In<sub>4</sub>AlP<sub>2</sub>Sb<sub>3</sub> (Imm2) / r2SCAN / average volume per atom 29.9 Å^3/atom
Ga8P5Bi2Sb (R3m) / PW91 / average volume per atom 25.3 Å^3/atom
PbSn3S4 (R-3m), at 3 GPa / r2SCAN / average volume per atom 23.8 Å^3/atom
Cu2InGaSe4 (Ama2) / MACE-MPA-0 (machine-learned potential) / average volume per atom 24.1 Å^3/atom
Ta<sub>2</sub>WCo<sub>9</sub> (R3m), +1.5% uniaxial deformation along [0001] / vdW-DF-cx / average volume per atom 11.6 Å^3/atom
SrNi<sub>2</sub>As<sub>2</sub> (P4/nmm) / optB88-vdW / average volume per atom 17.9 Å^3/atom
Zn<sub>2</sub>SbI (P-6m2), at p = 0.5 GPa / PBEsol+SOC / average volume per atom 24.2 Å^3/atom
AgPtCu6 (P-6m2) / MACE-MPA-0 (machine-learned potential) / average volume per atom 13.2 Å^3/atom